DFT results

NbCoNiCu (No. 47) by SevenNet-0 (machine-learned potential) (remark: doubtful: it relaxed to a cell whose proportions differ from the given one's by over 8%) => lowest optical-branch frequency at the BZ center (negative for an imaginary mode) 74.45 cm^-1
LaCuGe (No. 187), -0.75% biaxial strain in the (0001) plane by MACE-MPA-0 (machine-learned potential) => lowest optical-branch frequency at the BZ center (negative for an imaginary mode) 92.97 cm^-1
CsMnFeCl6 (No. 149) by MACE-MPA-0 (machine-learned potential) (remark: not the ground state) => lowest optical-branch frequency at the BZ center (negative for an imaginary mode) 37.96 cm^-1
Al2Si2O7 (No. 227), on the lattice of Sc2Si2O7 by r²SCAN => lowest optical-branch frequency at the BZ center (negative for an imaginary mode) -253.5 cm^-1
Ca2TaPt4Si3 (No. 115) by SevenNet-0 (machine-learned potential) => lowest optical-branch frequency at the BZ center (negative for an imaginary mode) 45.08 cm^-1
La4Ni6Rh2SiGe7 (No. 121) by GGA-PBEsol => lowest optical-branch frequency at the BZ center (negative for an imaginary mode) 87.37 cm^-1
YAlCO (P63mc) by SevenNet-l3i5 (machine-learned potential) => lowest optical-branch frequency at the BZ center (negative for an imaginary mode) 96.54 cm^-1
Mg2Mn2S3Se (No. 166) by PET-OMat-S (machine-learned potential) (remark: not the ground state) => lowest optical-branch frequency at the BZ center (negative for an imaginary mode) 74.74 cm^-1
Cd6LaSc (No. 123) by PET-OMAD-S (machine-learned potential) => lowest optical-branch frequency at the BZ center (negative for an imaginary mode) 16.75 cm^-1
BaSrSc2F10 (No. 5) by PET-MAD-S 1.6 (machine-learned potential) => lowest optical-branch frequency at the BZ center (negative for an imaginary mode) 34.12 cm^-1
ordered Al0.2Sc0.8N (No. 87) by GGA-PBEsol => lowest optical-branch frequency at the BZ center (negative for an imaginary mode) 103.9 cm^-1
Mg6SSe4Te (P3m1) by MACE-MPA-0 (machine-learned potential) => lowest optical-branch frequency at the BZ center (negative for an imaginary mode) 28.78 cm^-1
Cs4Au2AsSb (No. 38) by PET-OMat-S (machine-learned potential) => lowest optical-branch frequency at the BZ center (negative for an imaginary mode) 23.69 cm^-1
MgNa2SnS4 (No. 82) by r²SCAN => lowest optical-branch frequency at the BZ center (negative for an imaginary mode) 94.56 cm^-1, relative permittivity εr (electronic contribution, averaged over directions) 3.853, polarization-averaged long-wavelength refractive index 1.963, signed birefringence (nε − nω) 0.014
ZnYGaSe2Te2 (No. 5) by GGA-PBEsol => lowest optical-branch frequency at the BZ center (negative for an imaginary mode) 40.17 cm^-1
Ca2HfO4 (No. 139) by vdW-DF3-opt2 => lowest optical-branch frequency at the BZ center (negative for an imaginary mode) -125.3 cm^-1